{"compound": "aqueous half-reaction [Ru(NH3)5(H2O)]³⁺ + e⁻ ⇌ [Ru(NH3)5(H2O)]²⁺", "method": "ωB97M-V/C-PCM//B3LYP-D4 with no outer waters and a literature proton hydration energy", "remark": "the same calculation in ωB97M-V/SMD missed its lab check", "standard reduction potential E° versus the standard hydrogen electrode [V]": 0.72}
{"compound": "unsupported 5-cation-layer ZrO2 (-111) slab cleaved from the monoclinic P21/c phase", "system": "double-sided HCl adsorption, 1 per side per 44 Å² cell", "method": "one-shot HSE06 on r²SCAN+rVV10 orbitals and geometries", "remark": "not checked against measurements; sensitive to the arrangement of H; the k-mesh can miss a band edge", "mean ionization potential (IP) of the top and bottom surfaces [eV]": 7.93, "mean electron affinity of the two faces [eV]": 2.70, "theoretical band gap (counting any surface states) [eV]": 5.2}
{"compound": "4H-silicon carbide", "system": "defect pair of F at an interstitial site and C-site O, lowest-energy configuration for each charge state", "method": "DFT-HSE06", "remark": "not checked against measurements", "hydrostatic strain-induced shift in formation energy for charge state q = 0 at ΔV/V = -1.5% [meV]": 234, "hydrostatic strain-induced shift in formation energy for charge state q = 0 at ΔV/V = +1.5% [meV]": -232, "E_form(ε_biax = -2%) − E_form(ε_biax = 0), (001) plane, q = 0 [meV]": 415, "E_form(ε_biax = +2%) − E_form(ε_biax = 0), (001) plane, q = 0 [meV]": -501, "change in defect formation energy at -1% strain under uniaxial stress along [100] for charge state 0, most favorable orientation [meV]": 12, "change in defect formation energy at +1% strain under uniaxial stress along [100] for charge state 0, most favorable orientation [meV]": -135}
{"compound": "interstitial H in amorphous In-Zn oxide (In:Zn = 1:5)", "system": "charge +1, as a hydroxyl whose O is bonded to Zn at 1.99 Å, Zn at 2.04 Å, Zn at 2.07 Å, with the next O 1.61 Å from H", "method": "DFT-r2SCAN", "remark": "a learned potential made the glass; this method's wavenumbers just missed their lab check", "ω(O-H), harmonic stretch [1/cm]": 2987, "interatomic distance of the O–H bond [angstrom]": 0.999, "Bader charge on H [e]": 0.61}
{"compound": "gas-phase reaction InMe2(GeH3) → InMe2 + GeH3", "method": "PBE0-D3(BJ)", "d_reactant(In-Ge), leaving ligand [angstrom]": 2.611, "total Wiberg-Mayer bond index to the leaving ligand": 0.91, "relaxed force constant (1/compliance constant) of the scissile bond [N/m]": 112, "Bader charge of the leaving ligand in the reactant [e]": -0.24, "vertical electronic dissociation energy (unrelaxed fragments) [kJ mol⁻¹]": 264}
{"compound": "Al(110) surface carrying 1.1 adsorbed fluorine atoms per nm², with no termination before adsorption", "system": "removal of one surface atom as AlF(g), surface unit cell of 0.90 nm²", "method": "rev-vdW-DF2//r²SCAN+rVV10", "remark": "not checked against measurements; an upper bound", "E_rem, lowest value among the sites found, any ligands sourced from the surface [eV]": 1.82}
{"compound": "rearranged form of amorphous SiO2 with OH, after adsorbing 4.1 HCl per nm²", "system": "reaction HCl(g) → HCl(surface, split or whole), 1.45 nm² cell", "method": "(RPA+rSE)@PBEsol//r²SCAN+rVV10", "remark": "not checked against measurements; a rebuilt layer, which a real surface needn't reach; one patch of a glass that a learned potential made", "coverage-averaged reaction energy, 0 → this coverage [eV]": -0.39}
{"compound": "the gas-phase dissociative electron attachment e⁻ + Ni(CO)2(NCMe) → Ni(CO)2⁻ + MeCN", "system": "NCMe: acetonitrile", "method": "ωB97M-V//ωB97X-D3(BJ)", "remark": "not checked against measurements; the double hybrid and the other functionals disagree", "thermodynamic threshold energy at 0 K [eV]": 0.43}
{"compound": "cubic boron arsenide", "space_group": "F-43m", "system": "B vacancy, net spin moment: 2 μB for charge -1, 1 μB for charge -2", "method": "DFT-r2SCAN", "remark": "the spin is unsure; this method missed its lab check", "(2−/1−) level relative to the valence band maximum [eV]": 0.89, "(2−/1−) level's depth below the conduction band minimum [eV]": 0.49}
{"compound": "N dangling bond (backed by two Ga and one Al) near the interface of SiO2 on the polar faces of Al0.25Ga0.75N", "system": "0.8 Å into the Al0.25Ga0.75N from interface 2, the N face, (000-1), of Al0.25Ga0.75N against SiO2, total charge 0, reaction: N• + H2 → N-H + H", "method": "r²SCAN+rVV10", "remark": "one path at one site in one model; the start is hardly a minimum; the reactants have a lower arrangement; not checked against measurements", "forward reaction barrier [eV]": 0.01, "reaction energy, ΔE [eV]": -0.69}
{"compound": "Si2ON2", "space_group": "Cmc21", "system": "Bi on Si's site", "method": "DD-RSH-CAM", "remark": "this method missed its lab check on levels", "zero-phonon line energy E_ZPL for capture of an electron by the defect with charge 0 [eV]": 4.53, "E_rel (e⁻ capture at q = 0) [eV]": 1.21, "⟨ħω⟩ (e⁻ capture, initial q = 0) [meV]": 81, "classical barrier height Eb for radiationless electron capture at defect charge 0 [eV]": 2.27, "PL peak position for radiative electron capture by the 0 charge state [eV]": 3.32, "PL band width W(300 K) for electron capture by the 0 state [eV]": 0.77}
{"compound": "Al–Cl bond cleavage (Al(Me-amd)Cl* → Al(Me-amd)* + Cl*) on the Al/Co termination of CoAl(110)", "system": "Me-amd: N,N'-dimethylacetamidinate", "method": "r²SCAN+rVV10//rev-vdW-DF2", "remark": "this method puts whole depositions too far uphill; the slab's lower magnetic state isn't used", "reaction energy at infinite separation of the adsorbed species [eV]": -0.19}
{"compound": "Sb-doped Si3Ge (P-4m2, 2.08% of Si sites substituted, 7.5×10²⁰ cm⁻³)", "system": "ordered alloy, periodic array of neutral dopants, site beside 2 Si and 2 Ge, at the undoped r2SCAN lattice, site symmetry mm2, no spin-orbit coupling", "method": "HSE06 on r²SCAN geometries", "remark": "this method missed its lab check; another form is close in energy, and other methods may prefer it", "electron optical mass (pristine host, rigid-band model, same carrier concentration) [m₀]": 0.433, "unscreened plasma frequency ħω_p (rigid-band model of the undoped host, same electron density) [eV]": 1.55}
{"compound": "HfZrO4", "space_group": "Pc", "system": "vacancy of O next to a vacancy of O, polar orthorhombic phase, Hf and Zr in alternate (001) planes, charge +1, spin 1/2, on the O site with 1 Hf and 2 Zr at a mean 2.11 Å and the O site with 2 Hf and 2 Zr at a mean 2.19 Å, about C1 symmetry, nucleus: Zr with 6 O at 2.10 to 2.21 Å, with the most spin", "method": "PBEsol on HSE06 geometries", "remark": "the isotropic part is numerically unsure by about 3 MHz; the isotropic part lacks core polarization", "⁹¹Zr Fermi contact term A_iso [MHz]": -104}
{"compound": "bare monoclinic HfO2(-111)", "system": "O atom (in HO2; bonded to O, and to 2 Hf of the surface) of reacted H2O2 (split into HO2 (on Hf) and H (on O)), coverage 0.76 per nm²", "method": "r²SCAN on r²SCAN+rVV10 geometries", "remark": "other products may be lower", "ground-state Bader charge of O [e]": -0.64}
{"compound": "gas-phase dissociative electron attachment e⁻ + AlMe(OMe) → Al(OMe) + CH3⁻", "method": "B2GP-PLYP-D3(BJ)//ωB97X-D3(BJ)", "remark": "not checked against measurements", "thermodynamic threshold energy at 0 K [eV]": 1.40}
{"compound": "amorphous In-Ga-Zn oxide (In:Ga:Zn = 1:3:6)", "system": "O atom (bonded to 1 In, 1 Ga and 1 Zn; 3.21 Å from the defect) at an O vacancy holding one H (charge +1; as H on metal; the missing O was bonded to 1 In, 2 Ga and 1 Zn; nearest metals Ga at 1.8 Å, Zn at 1.9 Å, In at 2.6 Å, Ga at 2.9 Å and Ga at 3.3 Å)", "method": "HSE06 on r²SCAN geometries", "remark": "such values missed their lab check; a learned potential made the glass; includes a lasting rearrangement of the glass", "¹⁷O quadrupolar coupling constant C_Q [MHz]": 6.32}
{"compound": "AsH3 adsorbate on non-crystalline Al2O3 with an areal density of 7.2 OH groups per nm²", "system": "intact molecule, surface coverage 0.90 nm^-2", "method": "RPBE-D3//r²SCAN+rVV10", "remark": "not checked against measurements; one small patch, and a learned potential made the glass; the surface is metastable, as it has a lower form", "E_ads (negative for stable adsorption) [eV]": -0.37}
{"compound": "wurtzite Al0.83Sc0.17N with 8.33% La on the cation sublattice", "system": "zero stress, one Al36Sc8La4N48 special quasirandom structure (SQS)", "method": "DFT-PBEsol", "remark": "the same calculation in HSE06 missed its lab check", "theoretical band gap (counting any defect levels) [eV]": 2.5}
{"compound": "dissociative ionization of gaseous SiCl2(OH)2 into SiCl(OH)2 + Cl⁺ + 2 e⁻ by electron impact", "method": "B2GP-PLYP-D3(BJ)//ωB97X-D3(BJ)", "remark": "not checked against measurements", "thermodynamic threshold energy at 0 K [eV]": 17.73}
{"compound": "N/Ir(111) penetration TS", "system": "1.7 N/nm², most stable surface site ↔ most stable subsurface site within the top 2.15 Å", "method": "rev-vdW-DF2", "N local-mode frequency, lower of two normal to the migration path, host frozen [1/cm]": 732, "larger of the two nitrogen normal-mode frequencies transverse to the reaction path with the host immobilized [1/cm]": 734}
{"compound": "amorphous In-Ga-Zn-O (In:Ga:Zn = 2:1:2)", "system": "O atom (bonded to 1 In, 1 Ga and 2 Zn; 2.77 Å from the defect) at an O vacancy holding one H (charge +1; as H on metal; the missing O was bonded to 1 In, 1 Ga and 1 Zn; nearest metals Ga at 1.6 Å, Zn at 2.0 Å, In at 2.4 Å, Zn at 3.5 Å and Zn at 3.7 Å)", "method": "HSE06 on r²SCAN geometries", "remark": "such values missed their lab check; a learned potential made the glass", "¹⁷O quadrupolar coupling constant C_Q [MHz]": 1.88}
{"compound": "1,3-cyclohexadiene adsorbed on Ru(10-11)", "system": "0.93 nm² cell, chd: 1,3-cyclohexadiene", "method": "optB88-vdW//rev-vdW-DF2", "remark": "not checked against measurements; at best metastable in rev-vdW-DF2", "E_ads per adsorbate at 1.1 nm⁻² (average, negative = bound) [eV]": -2.50}
{"compound": "an extra Mo atom in porous organosilicate glass (SiCOH) with two methyl groups to three Si", "system": "Fermi level at mid-gap", "method": "DD-PBE0 on r²SCAN geometries", "remark": "not checked against measurements; the glass is a bond-switching model; a higher charge may be more stable", "energetically favoured charge state [e]": 1}
{"compound": "hexagonal pentatitanium trisilicide", "space_group": "P63/mcm", "system": "Mo at an interstitial site", "method": "RPBE on r²SCAN geometries", "remark": "not checked against measurements; a lower, disordered structure isn't counted; it pushes an atom of Si off its site", "heat of solution of Mo from bulk molybdenum [eV]": 2.55}
{"compound": "thermal NiSi ALD (substrate: Ni/Si-terminated NiSi(111), sequence: Ni(CH2CHCH2)Cp/purge/SiH3Cl/purge)", "system": "doses: 10 Pa for 2 s then 100 Pa for 10 s, with 5 s purges", "method": "a mean-field microkinetic model on rev-vdW-DF2 (worse than guessing on published processes)", "remark": "this model missed its lab check; the model has no sink for the precursor's carbon, so any that stays limits growth; no growth of NiSi, with solid C favoured; that may be false, as this functional puts deposition too far uphill", "net Ni deposition per ALD cycle at 100 °C [atoms/nm²]": 0.00, "net Si deposition per ALD cycle at 100 °C [atoms/nm²]": 0.00, "net Ni deposition per ALD cycle at 400 °C [atoms/nm²]": 0.00, "net Si deposition per ALD cycle at 400 °C [atoms/nm²]": 0.00}
{"compound": "Cu2O(100) with 5.6 bridging OH per nm² (a model of copper's native oxide)", "system": "bis(ethylcyclopentadienyl)ruthenium adsorbed on a full inhibitor layer of butanethiol (bound by BuSH + OH* → C4H9S* + H2O; 5.6 per nm²), less one molecule per cell,, 1.43 nm² cell", "method": "transition-state theory on optB88-vdW//r²SCAN+rVV10", "remark": "not checked against measurements; with estimated vibrations", "Arrhenius activation energy Ea,des for desorption of the intact molecule, T = 250 °C [eV]": 0.84, "log10 of the rate constant for non-dissociative desorption in s⁻¹ at 150 °C": 8.3, "log10 of the rate constant for non-dissociative desorption in s⁻¹ at 250 °C": 10.2, "log10 of the rate constant for non-dissociative desorption in s⁻¹ at 350 °C": 11.5}
{"compound": "orthorhombic titanium disilicide", "space_group": "Fddd", "system": "isolated [100] nanowire with a diameter of 0.47 nm, made, crystal axes a, b, c in increasing length, each repeating unit containing 6 atoms as Ti2Si4", "method": "DFT-r2SCAN", "remark": "partly reconstructed from the ideal cut; magnetic here, unlike the bulk, perhaps spuriously; another spin state competes", "maximum magnetic moment per atomic site [Bohr magnetons]": 1.28, "algebraically smallest magnetic moment on any atom (largest moment defined as positive) [Bohr magnetons]": -0.05, "net total of the atom-resolved magnetic moments (6-atom cell) [Bohr magnetons]": 1.64}
{"compound": "cubic rocksalt (B1) AlN with magnesium and silicon substituting 25% and 25% of the cations, respectively", "system": "zero stress, one Al24Mg12Si12N48 special quasirandom structure (SQS)", "method": "DFT-r2SCAN", "remark": "not checked against measurements", "a [angstrom]": 4.061}
{"compound": "gaseous ZrF", "system": "name: zirconium monofluoride", "method": "B2GP-PLYP-D3(BJ)//ωB97X-D3(BJ)", "remark": "a ground state's spin is unsure; spin-contaminated", "ionisation energy (vertical) [eV]": 6.72}
{"compound": "rhombohedral PZT 50/50", "space_group": "R3m", "system": "Zr-site vanadium", "method": "DFT-HSE06", "remark": "the carriers may be the host's own; a charge may not be stable; this method missed its lab check", "lowest stable charge state [e]": -3}
{"compound": "gaseous B(SH)3", "system": "name: tris(sulfanyl)borane", "method": "ωB97M-V without VV10//ωB97X-D3(BJ)", "dipole moment [D]": 0.00}